* LaAuO3 (Pbcm): r²SCAN elastic constant (C44) 61.3 GPa, elastic constant (C55) 41.1 GPa, elastic constant (C66) 46.9 GPa
* KBC4O8 (Cmcm): r2SCAN shifted to the HSE06 gap onset of direct absorption at 1 per μm 5.58 eV, calculated onset above band gap 0.20 eV, onset of direct absorption at 10 per μm 5.81 eV, direct absorption at 589 nm 0.00 per μm, efficiency of an ideal solar cell 0.5 μm thick by direct absorption 0.0 %
* CeSiO4 (I41/amd): r²SCAN mean electron effective mass 37.00 electron masses
* Y2Rh2Ir3B4 (Fmmm): r²SCAN interband ε2 (3 eV) 11, interband ε2 (5 eV) 9.5
* CaAu3Al7 (R-3c): r²SCAN electrons per atom (filled shells, Au 5d) 9.5, band centre from the Fermi level (filled shells, Au 5d) -5.98 eV, electrons per atom (filled shells, Al 3p) 2.3, band centre from the Fermi level (filled shells, Al 3p) -3.68 eV
* Cu2MnS3 (C2/m): r²SCAN site moments (Mn) 3.60 μB
* LaSc3Al8 (P3m1): r²SCAN electrons per atom (filled shells, La 5d) 2.7, band centre from the Fermi level (filled shells, La 5d) -2.14 eV, electrons per atom (filled shells, La 4f) 0.2, band centre from the Fermi level (filled shells, La 4f) -1.36 eV, electrons per atom (filled shells, Sc 3d) 1.8, band centre from the Fermi level (filled shells, Sc 3d) -1.38 eV
* ZnMnTe2 (R3m): r2SCAN+rVV10 net magnetic moment 0.00 μB per atom